NbIr2 (space group P-1, no. 2) / PBEsol+DMFT / largest lasting magnetic moment of any d shell in the paramagnetic regime: 0.069 Bohr magnetons / largest equal-time local magnetic moment of any d shell: 1.693 Bohr magnetons / mass enhancement factor: 1.031
CaYPd4Al2 (space group P-6m2, no. 187), (11-20) slab, 8.6 Å film / HSE12s (remark: doubtful: it includes the strain energy of another functional's geometry) / specific surface energy: 1.22 J/m²
Al6P3As2Sb (space group Cm), Hg substituting for Al (site 4 of 6), 1 in 36 / r2SCAN (remark: doubtful: the moment doesn't fit the electron count, so bands are partly filled on this k-mesh) / M_tot per cell: 0.761 Bohr magnetons / maximum local spin moment: 0.064 Bohr magnetons
SrZrPt2 (space group P4/mmm), (110) surface, 4.8 Å film / HSE06 / WF: 2.88 eV